Crystal, Space group, Case, Method, Remark, Substitution energy [eV]
orthorhombic ZnGeN2, Pna21, "W substituting for Zn, 1 in 8", PET-OMat-S (machine-learned potential), -, 4.49
SrNi2Zn3, P6/mmm, "Pt substituting for Ni, 1 in 12", r2SCAN, -, -1.30
rock-salt AsIn, Fm-3m, "Br incorporated on the As sublattice, 1 in every 16 substituted", PBEsol, doubtful, -1.60
Zr5BN4, I4/m, "Ti substituting for Zr (next to 1 B and 5 N), 1 in 15", PET-MAD-S 1.6 (machine-learned potential), -, 0.45